Formula, Space group, System, Functional, Remark, Binding energy (positive if they attract) [eV]
copper (Cu), Fm-3m, "Al_Cu-C_i pair, cell with 108 lattice sites, defect–defect distance 4.04 Å, 1 bridging host atom, C 6-fold coordinated to Cu", r2SCAN, not checked against measurements; may not be converged with the k-mesh, 0.012